Computed values

compound & symmetry & system & functional & remark & result \\
\hline
clean molybdenum (110) surface & - & bis(ethylcyclopentadienyl)ruthenium adsorbed on a full inhibitor layer of ethanol (bound by EtOH → C2H5O* + ½ H2; 5.9 per nm²), less one molecule per cell,, supercell area of 1.54 nm² & transition-state theory on r2SCAN+rVV10 & not checked against measurements; the reference layer relaxed to a lower form; with estimated vibrations & Arrhenius activation energy of molecular desorption at 250 °C 0.62 eV; log10(ν_des / s⁻¹) for desorption of the intact molecule at 250 °C 18.2; log10 k_des (k_des in s⁻¹) for desorption of the intact molecule at 150 °C 10.9; log10 k_des (k_des in s⁻¹) for desorption of the intact molecule at 250 °C 12.3 \\
H-terminated Si(111) (one H per surface Si atom) & - & etch step (*Si)SiH(OH)2 + HCl(g) → *SiH + SiHCl(OH)2(g) (HCl breaking the last Si-Si back bond), in-plane cell area of 1.15 nm² & r2SCAN+rVV10 & its k-points omit Γ, so the gap may be too wide & highest occupied level of the slab relative to the vacuum level before reaction -4.89 eV; lowest unoccupied level of the slab relative to the vacuum level before reaction -3.46 eV; vacuum-aligned highest occupied level of the product slab, free of gaseous products -5.05 eV \\
H loss from C2H2* to give CHC* and H* on the Al-terminated (001) facet of θ-CuAl2 already covered by 13.7 O adatoms per nm² & - & A = 1.46 nm² & r2SCAN+rVV10//rev-vdW-DF2 & the same calculation in rev-vdW-DF2 missed its lab check on clean surfaces' barriers; the surface itself rearranges; the layer rearranges into a lower form than its reference; the layer has a lower arrangement that the search missed; counts from the reactant's rearranged layer; may include a further rebuilding of the surface & reverse reaction barrier with respect to separately adsorbed products 1.93 eV \\
bare α-Al2O3(0001) & - & ordered monolayer of the carboxylic acid C19H38O2 (R-COOH → RCOO* + H*, R = octadecyl, H* on a surface anion) & optB88-vdW on rev-vdW-DF2 geometries & not checked against measurements; a small difference, which magnifies errors; at one density or more, a surface atom has sunk, which raises the work function, and another form may be as low & ΔE_rxn per additional molecule for a coverage change from 2.56 to 3.41 nm⁻² (exothermic if negative) -5.9 eV \\
rutile (TiO2) & - & Al substitutional on Ti (Al_Ti), charge 0, spin 1/2, about C1 symmetry, nucleus: Ti with 6 O at 1.84 to 2.17 Å, 2.17 Å from the atom with the most spin & r2SCAN on HSE06 geometries & in a test radical the isotropic part was over 25% off the all-electron value & A_iso(⁴⁷Ti) 3.59 MHz; ⁴⁷Ti anisotropic hyperfine coupling b (A∥ = a + 2b) -0.21 MHz \\
the gas-phase silylation Si(CH3)3(N(CH3)2) + Si2H6 → CH3Si(CH3)2SiH3 + SiH3N(CH3)2 & - & - & CCSD(T)//ωB97X-D3(BJ) & not checked against measurements & enthalpy of reaction at 298 K 16.3 kJ mol⁻¹ \\
3C-SiC & F-43m & Pt migration by the interstitial mechanism, path: the lowest for long-range travel, charge 0 & PBEsol & not checked against measurements & lowest principal value of the elastic dipole difference, saddle point minus orientation-averaged ground state (positive = expansive) -11.1 eV; intermediate principal value of the saddle-point elastic dipole tensor relative to the orientation-averaged ground state (positive = expansive) -6.0 eV; maximum eigenvalue of the elastic dipole difference P_saddle − ⟨Pgs⟩, with ⟨ ⟩ the average over orientations (positive = expansive) 18.6 eV \\
amorphous Si3N4 with 4.3 NH2 and 4.3 NH per nm² & - & bis(diethylamino)silane adsorbed, 2.33 nm² cell & transition-state theory on rev-vdW-DF2//r2SCAN+rVV10 & not checked against measurements; one patch of a glass that a learned potential made; the slab has a lower form & Arrhenius activation energy of molecular desorption at 250 °C 0.70 eV; log10 k_des (k_des in s⁻¹) for desorption of the intact molecule at 150 °C 10.6; log10 k_des (k_des in s⁻¹) for desorption of the intact molecule at 250 °C 12.2 \\
a shorted capacitor of tetragonal (P4mm) BaTiO3 (001) between SrO-ended SrRuO3(001) electrodes & - & 17 cation planes thick, ending in TiO2, at -3% biaxial strain, cubic perovskite SrRuO3 strained to fit the film, abrupt single-domain model & r2SCAN+rVV10 & not checked against measurements & through-thickness strain in the middle of the film relative to bulk strained to the same in-plane lattice -1.4 %; average out-of-plane polar off-centering of cations relative to anions in the bulk 0.24 angstrom \\
a parallel bilayer of H-MoTe2 midway between AbA BcB and AbA CaC stacking & - & at +1% biaxial strain, sites lettered from the bottom, anions in capitals & rev-vdW-DF2 & not checked against measurements; sensitive to the choice of valence shells & ΔE_tot w.r.t. AbA BcB stacking 23.77 meV per unit cell; interlayer spacing d (between the facing atomic planes) 3.567 angstrom \\
rhombohedral LaAlO3 & - & O vacancy (V_O), energetically preferred configuration in each charge state & HSE06 & rough, as the host's stress is far from linear; it may have changed its form; not checked against measurements & strain-induced shift in formation energy under -2% in-plane biaxial strain on (001), q = +2, EF = E_VBM 48 meV \\
the gas-phase reaction SiMe3(OMe) + HF → SiMe3F + MeOH & - & - & transition-state theory on r2SCAN-D4//PBE0-D3(BJ) & not checked against measurements; the barrier from the reactants' complex may be much higher & log10 of the rate per molecule in s⁻¹ at a co-reactant partial pressure of 100 Pa and 200 °C -4.6; log10 of the rate per molecule in s⁻¹ at a co-reactant partial pressure of 100 Pa and 300 °C -3.4; log10 of the rate per molecule in s⁻¹ at a co-reactant partial pressure of 100 Pa and 400 °C -2.5 \\
cyclo[CH(CH2CH3)CH2CH2CH2CH2]_ads → cyclo[C(CH2CH3)CH2CH2CH2CH2]_ads + H_ads at the Al/Co-terminated CoAl(110) surface & - & - & harmonic transition-state theory on rev-vdW-DF2 & this method missed its lab check on barriers & log10(kf/s⁻¹) at 200 °C 3.7; log10(kf/s⁻¹) at 300 °C 5.2; log10(kf/s⁻¹) at 400 °C 6.3; log10 of the backward rate constant in site⁻¹ s⁻¹ at 300 °C and unit coverages 7.7; log10 of the reactive sticking coefficient at 300 °C -5.6 \\
N in place of one Si atom 4.4 Å below the Si-terminated tetragonal MoSi2(112) surface & - & N relaxes off the site & BEEF-vdW on rescaled rev-vdW-DF2 geometries & the same calculation in rev-vdW-DF2 missed its lab check on pure metals & N-on-Si defect formation energy E_f (chemical potentials: gas-phase NH3 − 3/2 H2 for N, elemental solid for Si) 4.11 eV \\
bare Si(001)-2×1 surface & - & reaction AsH3(g) → AsH2* + H* (dissociative adsorption; AsH2 goes to the Si atom and H to the Sb atom) at the two atoms of one dimer (bare Si and bare Sb), surface supercell of 2.36 nm² & transition-state theory on rev-vdW-DF2//r2SCAN+rVV10 & r2SCAN+rVV10 missed its lab check on barriers; a barrierless path may exist; a lower path may exist; the adsorbed state is at another site & log10 of the rate constant in s⁻¹ from the adsorbed state at 400 °C 5.8; log10 of the rate constant in s⁻¹ from the adsorbed state at 600 °C 7.5; log10 of the rate constant in s⁻¹ from the adsorbed state at 800 °C 8.6; log10 of the rate constant in s⁻¹ from the adsorbed state at 1000 °C 9.4 \\
adsorbate-free Ir(111) & - & F atom (bonded to Ir of the surface) of the adsorbed product of the step MoF6 → MoF5* + F*, surface concentration Γ = 0.98 nm⁻² & r2SCAN on r2SCAN+rVV10 geometries & the product may have lower forms & Q_Bader of F (ground state) -0.56 e; Q_Bader of F (final state, incl. core-hole charge) 0.01 e; Bader electron gain ΔN of the adsorbate in response to core ionization (overestimates the transferred charge) 0.51 \\
reaction 3 Ir(CH2CHCH2)(CO)3(g) + 5 SiH3CH3(g) → Ir3Si5(s) + 3 CH3CHCH2(g) + 5/2 C2H4(g) + 9 CO(g) + 17/2 H2(g) & - & - & ωB97M-V with measured sublimation enthalpies and rev-vdW-DF2's formation energy of the solid & this method missed its lab check & reaction enthalpy ΔH at T = 298 K 0.50 eV \\
gas-phase reaction GaH2(NEtMe) → GaH2(NHMe) + C2H4 & - & - & r2SCAN-D4//PBE0-D3(BJ) & not checked against measurements & ΔH‡_298K for a single step 286.1 kJ mol⁻¹ \\
a-In–Ga–Zn–O with cation ratio In:Ga:Zn = 1:3:6 & - & Zn atom (bonded to 4 O; 3.89 Å from the defect) at an O vacancy holding two H (charge +2; as one H on metal and a hydroxyl; the missing O was bonded to 1 Ga and 3 Zn; nearest metals Ga at 1.7 Å, Zn at 2.0 Å, Zn at 2.1 Å, Zn at 2.4 Å and Ga at 3.3 Å) & r2SCAN & such values missed their lab check; a learned potential made the glass; includes a lasting rearrangement of the glass; the sign means little, as η is near 1 & C_Q(⁶⁷Zn) -19.3 MHz; η (EFG) 0.96 \\
β-Ga2O3 film (C2/m phase, (100) orientation, free-standing, 6 cation layers) & - & lattice allowed to relax in the film plane, areas evaluated as cut, nothing adsorbed, axes of the 12.2 × 3.0 × 5.8 Å cell & LDA on r2SCAN+rVV10 geometries & not checked against measurements & E_surf (mean of both faces) 0.7 J/m^2; energy relative to the bulk β (C2/m) phase 130.0 meV per cation; absolute difference in E_vac between the top and bottom surfaces 0.00 eV \\
adsorbed Pd atom on Pd-terminated Pd2Si(10-11) (Fe2P structure) & - & unreconstructed, termination with the lowest surface energy & r2SCAN & not checked against measurements; the crystal distorts easily, so it may depend on the cell & effective formation energy at 300 °C relative to the stoichiometric bulk crystal 0.16 eV \\
the gas-phase dissociative ionization e⁻ + GeMeF2 → GeF2⁺ + CH3 + 2 e⁻ & - & - & ωB97M-V//ωB97X-D3(BJ) & not checked against measurements & thermodynamic threshold energy at 0 K 12.48 eV \\
anatase-type TiO2 containing 1 interstitial H and 1 Ti-site Gd for every 8 formula units & - & lowest-energy configuration found, zero stress, space group P1, axes of the ideal anatase cell with a ≤ b & PBEsol on r2SCAN+rVV10 geometries & not checked against measurements & site-averaged aa component of the Ti Born effective charge tensor 5.94 e; avg. Ti Born effective charge (BEC, bb component) 6.23 e; mean Born effective charge Z*cc of Ti 5.42 e; site-averaged aa component of the Gd Born effective charge tensor 3.72 e; avg. Gd Born effective charge (BEC, bb component) 4.22 e; mean Born effective charge Z*cc of Gd 4.30 e \\
gaseous SiFCl2I & - & name: dichlorofluoroiodosilane & ωB97X-D3(BJ) & - & charge on the Si atom from Hirshfeld population analysis (HPA) 0.37 e; charge on the F atom from Hirshfeld population analysis (HPA) -0.18 e; net charge on each Cl atom from Hirshfeld population analysis -0.08 e; charge on the I atom from Hirshfeld population analysis (HPA) -0.02 e \\